Simulation summary

HSE06 run on monoclinic Hf3SnO2 in C2/m finished: theoretical band gap Eg = 0.00 eV
r2SCAN run on tetragonal silver lanthanum tungstate in I-4, +1.5% uniaxial strain along [110], other dimensions held finished: ΔE vs. the undeformed cell = 0.987 meV atom⁻¹, uniaxial tensile stress (negative in compression) = 1.916 GPa
PBEsol+SOC run on orthorhombic CaEuFe4Si4 in Cmmm, -1% biaxial strain in the (010) plane finished: magnetic moment = 0.90 μB/atom
EAM (force field) run on tetragonal TiTa2Mo5 in I4/mmm, +1.6% uniaxial strain along [110] finished: ΔE vs. the undeformed cell = 3.337 meV atom⁻¹, uniaxial tensile stress (negative in compression) = 4.129 GPa
PBEsol+DMFT run on Co4Ni3 in I4/mmm finished: largest paramagnetic-state d-shell local moment at long times = 0.939 μB, largest unscreened (instantaneous) d-shell local moment = 1.662 μB, quasiparticle mass renormalization = 2.405
PBEsol run on orthorhombic Ag2UO4 in Cmmm finished: me* = 4.65 m0
HSE12s run on fluorite-type platinum dialuminide in Fm-3m finished: theoretical band gap Eg = 0.00 eV [experiment: band gap 0 eV (a metal, no gap)]
PBEsol run on B7N3P3As in Imm2 finished: theoretical direct gap Eg,dir = 0.148 eV